First-principles data

a shorted capacitor of wurtzite AlN (0001) between O-ended IrO2(101) electrodes, 8 cation planes thick, rutile IrO2 strained to fit the film, single domain, polarized from bottom to top, with one N moved from the film's outermost layer into the electrode at the bottom interface, one per 50 Å², neutral cell by LDA on r²SCAN+rVV10 geometries (remark: not checked against measurements; an electrode reconstructed; the vacancy moved or changed its form; the defect is spread over several sites) -> energy to move that N into the electrode -1.06 eV
cubic indium monoarsenide [F-43m, No. 216], tensile axis ∥ [110], all other σij = 0 by DFT (r2SCAN) (remark: on a k-mesh that may miss the band edges) -> computed band gap (at 12.5% tensile strain) 0.27 eV, computed band gap (at 15% tensile strain) 0.17 eV, computed band gap (at 17.5% tensile strain) 0.00 eV, computed band gap (at 20% tensile strain) 0.00 eV, computed band gap (at 22.5% tensile strain) 0.00 eV, computed band gap (at 25% tensile strain) 0.00 eV
bare W(100) slab, one impact of a neutral 15 eV He atom, projectile launched perpendicular to the surface, aimed to miss top-layer tungsten by 1.08 Å and tungsten 1.5 Å deep by 1.44 Å, 0 K substrate, depths taken from the highest host atom, negative above it by r²SCAN molecular dynamics (remark: one trajectory, not a mean) -> distance from the projectile to its nearest atom (at 16.4 fs) 1.51 Å, distance from the projectile to its nearest atom (at 19.9 fs) 1.36 Å, distance from the projectile to its nearest atom (at 28.6 fs) 1.20 Å, distance from the projectile to its nearest atom (at 32.7 fs) 1.58 Å, distance from the projectile to its nearest atom (at 41.2 fs) 2.62 Å, distance from the projectile to its nearest atom (at 46.5 fs) 3.75 Å
N dangling bond (backed by three Ga) near the interface of SiO2 on the polar faces of Al0.25Ga0.75N, 1.1 Å from the SiO2/N-face Al0.25Ga0.75N(000-1) interface (interface 2), on the Al0.25Ga0.75N side by hybrid DFT (HSE06) (remark: one site in one model; the defect moves or rebonds away from this site) -> net spin moment (charge state +1) 0.00 μB, length of the N atom's shortest bond, to O (charge state +1) 1.455 Å, intrinsic atomic orbital (IAO) charge of the N atom (charge state +1) -0.48 e
elementary step HCO* + * → CH* + O* on Mo(110) by RPBE//rev-vdW-DF2 -> activation barrier from the adsorbed reactant 0.33 eV
interstitial H near the interface of Si3N4 on the polar faces of Al0.25Ga0.75N, 1.7 Å into the amorphous Si3N4 from interface 1, the metal face, (0001), of Al0.25Ga0.75N against Si3N4, bonded to 1 N at charge +1, bonded to 1 Ga at charge -1 by TASK (remark: one site in one model; a metastable level in HSE06; the defect moves or rebonds away from this site; the H stays a proton, with its electrons on the stack's own atoms; the same calculation in HSE06 missed its lab check) -> transition level above valence band of Al0.25Ga0.75N (+1/0) 3.18 eV
gaseous Al(C5Me5)Me2⁺, doublet, cation of: dimethyl(pentamethylcyclopentadienyl)aluminium by ωB97X-D3(BJ) -> Hirshfeld charge on the Al atom 0.53 e, Hirshfeld charge on the pentamethylcyclopentadienyl ligand 0.70 e, Hirshfeld charge on each methyl ligand -0.11 e, Hirshfeld spin population on the Al atom 0.03, Hirshfeld spin population on the pentamethylcyclopentadienyl ligand 0.85, Hirshfeld spin population on each methyl ligand 0.06
polar orthorhombic (Pca21) Hf0.5Zr0.5O2 with Mg on 3.12% of the cation sites and compensating vacancies on 1.56% of the O sites, (111) film at +1% biaxial strain, one quasi-random Zr16Hf15MgO63 cell, uniform polarization reversal with oxygen crossing the cation planes, through Pbcm by DFT-PBEsol (remark: the same calculation in r2SCAN+rVV10 missed its lab check; real films switch at far lower fields) -> intrinsic coercive field from the path's steepest slope (forward) 16.9 MV/cm, intrinsic coercive field from the path's steepest slope (backward) 16.2 MV/cm
perovskite-type SrTiO3 in which yttrium replaces 4 of the strontium atoms and aluminum replaces 4 of the titanium atoms in 8 formula units, one special quasirandom structure, stress-free geometry, space group P1, pseudocubic a ≤ b ≤ c, mechanically clamped single domain at 0 K by DFT (LDA) (remark: the same calculation in r2SCAN+rVV10 missed its lab check; the cell is polar, so this may be a frozen ferroelectric's response; omits the quantum motion that keeps real SrTiO3 non-polar) -> mean static permittivity 39.6, static permittivity along a 42.3, static permittivity along b 37.5, static permittivity along c 39.0
Sc-doped tetragonal (P42/nmc) HfO2 with Sc on 6.25% of cation sites and compensating vacancies on 1.56% of O sites, relaxed lattice parameters and positions (zero stress), one Hf30Sc2O63 SQS, no configurational averaging by DFT-PBEsol (remark: not checked against measurements) -> mean optical permittivity 5.16
cubic zinc-blende ZnO with 33.3% of the cations substituted by Mg, relaxed lattice parameters and positions (zero stress), one Zn32Mg16O48 SQS, no configurational averaging by DFT (LDA) (remark: not checked against measurements) -> energy relative to the wurtzite phase 23.8 meV per formula unit
tetragonal Mg2Ir5BeB2 [P4/mbm, No. 127], structure optimized with r2SCAN by r²SCAN + Boltzmann transport with a constant mean free path (remark: this method missed its lab check; may not be converged; so anisotropic that a polycrystal's value can lie far from the mean) -> apparent carrier density from the size of the mean Hall coefficient at 295 K 2.75 ×10²² cm⁻³, Hall mobility at 295 K per nm of mean free path 1.86 cm²/(V s)
hydrogenated amorphous silicon carbide (SiC:H) with 42% H (modelled as Si40C44H60), one Kr atom by r²SCAN+rVV10 (remark: not checked against measurements; the glass is a bond-switching model) -> barrier to permeation (highest point of the easiest path through the glass, relative to the free gas, median over 5 cells) 2.79 eV, barrier to permeation with zero-point energy (highest point of the easiest path through the glass, relative to the free gas, median over 5 cells) 2.81 eV, barrier to diffusion (highest point of the easiest path through the glass, relative to the lowest site, median over 5 cells) 2.49 eV, barrier to diffusion with zero-point energy (highest point of the easiest path through the glass, relative to the lowest site, median over 5 cells) 2.50 eV
amorphous SiO2 layer between (110)-oriented molybdenum electrodes with an additional 1.8 oxygen atoms per square nanometre, Mo atom (bonded to 2 O at 2.10 to 2.48 Å and 7 Mo at 2.67 to 3.19 Å; in the electrode's outer plane) in a stack by PBEsol ΔSCF on r²SCAN geometries (remark: atoms' shifts narrowly missed their lab check; one small model of the interface; the stack has a lower, rebuilt form) -> core-level Mo 3d5/2 binding energy (from the Fermi level, calibrated to one measured line) 228.39 eV, core-level Mo 3d binding-energy shift (relative to the mean line inside the electrode) 0.27 eV, initial-state part of the Mo 3d shift (relative to the mean line inside the electrode) 0.41 eV, final-state (screening) part of the Mo 3d shift (relative to the mean line inside the electrode) -0.14 eV
Ti-doped polar orthorhombic Hf0.5Zr0.5O2 (Pca2₁) with Ti on 6.25% of cation sites, biaxially strained (-2%) (001) film, one Hf15Zr15Ti2O64 special quasi-random supercell, monodomain state, direction 1 the long axis and direction 3 the polar axis, with P measured from fluorite by DFT-PBEsol (remark: not checked against measurements) -> elastic constant C11 439 GPa, elastic constant C22 391 GPa, elastic constant C33 403 GPa, elastic constant C23 147 GPa, elastic constant C13 136 GPa, elastic constant C12 192 GPa
C2H6 on Co/Si-terminated CoSi2(110) by detailed balance with unit sticking on optB88-vdW//rev-vdW-DF2 (remark: the same calculation in rev-vdW-DF2 missed its lab check on binding energies) -> log10 of the desorption rate constant in s⁻¹ (200 °C) 11.1, log10 of the desorption rate constant in s⁻¹ (300 °C) 11.5, log10 of the desorption rate constant in s⁻¹ (400 °C) 11.8
rutile cell of 8 TiO2 formula units in which 1 Al and 1 Ta occupy Ti sites, most stable configuration found, (001)-oriented film, +2% in-plane biaxial strain, Cm symmetry, axes of the ideal rutile cell, a ≤ b, monodomain, fixed strain, 0 K by r²SCAN+rVV10 with PBEsol's Born charges and ε∞ (remark: this method missed its lab check; the cell is polar, so this may be a frozen ferroelectric's response; r2SCAN+rVV10 missed a lab check of how strain shifts anatase's soft mode; undoped rutile TiO2 comes out much too soft) -> polarization induced by 1 MV/cm (normal to the film, in the softer sense) 8.38 μC/cm², energy density stored at 1 MV/cm (normal to the film, in the softer sense) 4.20 J/cm³
non-crystalline In-Zn oxide of metal composition In:Zn = 5:1, O atom (of a hydroxyl; neighbours In at 2.13 Å (which has 6 O), In at 2.42 Å (5 O), In at 2.50 Å (6 O), In at 2.62 Å (5 O); H at 1.014 Å; 1.01 Å from the defect) at interstitial H (charge -1; as a hydroxyl; nearest metals In at 2.5 Å, In at 2.6 Å, In at 2.6 Å, In at 2.7 Å and In at 3.0 Å) by LAK ΔSCF on r²SCAN geometries (remark: a learned potential made the glass; it may ionize in a larger cell; metals trap two of the electrons, and in HSE06 such forms are almost never as stable as charge +1; includes a lasting rearrangement of the glass; without the cell's charged background, about 0.2 eV higher per unit of positive charge) -> core-level O 1s binding-energy shift (relative to its element's mean in the defect-free film) 0.54 eV
m-zirconium(IV) oxide, silicon substituting for zirconium, μ_tot(q = 0) = 0 μB, μ_tot(q = -1) = 1 μB, q = -1 in a metastable atomic configuration by HISS -> mass-weighted displacement ΔQ between the charge states (0/-1) 1.92 amu^½ Å, largest displacement of an atom between the charge states (0/-1) 0.23 Å
gaseous Si(vinyl)Cl3, name: trichloro(vinyl)silane by ωB97M-V//ωB97X-D3(BJ) -> change in the cation's energy on relaxing from the neutral's geometry -0.61 eV
additional H atom in a-Ti35Si22N43, in one cell, at the highest saddle of the easiest endless path, with nearby atoms Si 1.63, Si 1.82, N 2.33 Å away, without zero-point energy by PBEsol on rescaled r²SCAN geometries (remark: not checked against measurements; for H in metallic glasses such barriers are mostly above the measured ones; a learned potential made the glass) -> activation energy of permeation (per atom, from H2 gas) 1.00 eV, activation energy of diffusion 1.38 eV
gaseous Ru(CO)3(PMe3)⁺, doublet, cation of: tricarbonyl(trimethylphosphine)ruthenium by ωB97X-D3(BJ) -> shortest Ru-C distance (center to ligand) 1.972 Å, longest Ru-C distance (center to ligand) 1.983 Å, Ru-P distance 2.378 Å, smallest C-Ru-C angle 92 degrees, largest C-Ru-C angle 176 degrees, smallest C-Ru-P angle 87 degrees
orthorhombic hafnium(IV) oxide [Pca21, No. 29], diffusion of interstitial tantalum, path: the lowest for long-range travel along one line, charge +2 by DFT (r2SCAN) (remark: depends on the cell's size; a rival form or path lies close; not checked against measurements) -> migration volume (positive if pressure raises the barrier) 4.5 Å³
Y2O3(111) (bixbyite, hydroxylated, bridging OH: 3.1 nm⁻²), C atom (in C3H9Si; bonded to 3 H and Si; one of 3 alike) of the adsorbed product of the step O-H* + SiMe3(NMe2) → O-SiMe3* + HNMe2, adsorbed at an areal density of 0.52/nm² by r²SCAN ΔSCF on r²SCAN+rVV10 geometries (remark: its lab check passed, but had no case like this; the product may have lower forms) -> core-level C 1s binding energy (from the vacuum level of the adsorbate-free surface, calibrated to one measured line) 288.80 eV
gas-phase electron-impact dissociative ionization C5F12 + e⁻ → F⁺ + CF3CFCF2CF2CF3 + 2e⁻, parent molecule: perfluoropentane by PBE0-D3(BJ)//ωB97X-D3(BJ) -> thermochemical threshold energy at 0 K 22.13 eV
zinc-blende AlAs [F-43m], Ir on Al's site by r²SCAN with HSE06 band edges + a polaron self-interaction correction (remark: such peaks were too low in GaN) -> emission peak if radiative (electron capture at charge +1) 1.00 eV
polar Pca2₁ phase of Hf0.5Zr0.5O2 with 9.38 cat.% Pb and compensating vacancies on 4.69% of O sites, relaxed lattice parameters and positions (zero stress), one Zr15Hf14Pb3O61 SQS, no configurational averaging by r²SCAN+rVV10 (remark: not checked against measurements) -> lattice constant a 5.300 Å, lattice constant b 5.033 Å, lattice constant c 5.127 Å
isolated neutral Rb–Cd atom pair, lowest electronic state found, classical scattering, repulsive part of the potential, Rb projectile on a stationary Cd target, lab-frame energy by scalar-relativistic r²SCAN (remark: not checked against measurements) -> nuclear stopping cross section (at 176 eV) 434 eV Å², nuclear stopping cross section (at 528 eV) 812 eV Å², nuclear stopping cross section (at 1760 eV) 1530 eV Å², nuclear stopping cross section (at 5281 eV) 2390 eV Å²
4H-carborundum, complex of oxygen substituting for carbon and hydrogen in an interstitial position, 4H polytype, charge 0, spin 1/2, on the quasi-cubic site of C, about C1 symmetry, nucleus: C with 4 Si at 1.88 to 1.89 Å, 4.66 Å from the atom with the most spin by hybrid DFT (HSE06) (remark: this charge is never the stable one) -> net spin on the atom (in its Voronoi cell) 0.015 electrons, net s spin on the atom (in its PAW sphere) 0.002 electrons, net p spin on the atom (in its PAW sphere) 0.006 electrons
OH-terminated α-cristobalite SiO2(101) with 4.9 OH nm⁻² as single silanols, reaction O-SiHCl2* + H → O-SiCl2* + H2 (hydrogen abstraction by a radical; following O-H* + SiHCl3 → O-SiHCl2* + HCl; the grafted Si is bonded to one O of the surface), calculated in a cell of 1.63 square nanometers by HSE06-D3(BJ)//r²SCAN+rVV10 (remark: not checked against measurements; no other adsorption site was searched) -> adsorption energy before reaction (negative if bound) -0.01 eV
InGaZnO4 [P2/m], vacancy of Ga, Ga and Zn ordered in rows, charge 0, spin 1/2, about C1 symmetry, nucleus: O with 1 O at 1.32 Å and 2 Zn at 2.11 to 2.15 Å, 1.32 Å from the atom with the most spin by hybrid DFT (HSE06) (remark: the state is in doubt) -> isotropic ¹⁷O hyperfine coupling a -45.7 MHz, axial ¹⁷O hyperfine coupling b (A∥ = a + 2b) -72.4 MHz, quadrupole coupling eQVzz/h of ¹⁷O -13.9 MHz, field-gradient asymmetry η 0.88, net spin on the atom (in its Voronoi cell) 0.408 electrons, net s spin on the atom (in its PAW sphere) 0.008 electrons
hydrogenated a-SiCN containing 39 atom % H (Si36N22C28H54 supercell), reaction Si-N + H2O → Si-OH + H-N of one molecule with one Si-N bond, search over bonds of this kind, lowest result by PBE0-D3(BJ) on r²SCAN+rVV10 geometries (remark: the same calculation in r2SCAN+rVV10 missed its lab check on reaction energies; the glass is a bond-switching model) -> reaction energy (from the free gas and the empty glass, negative if favourable) -1.64 eV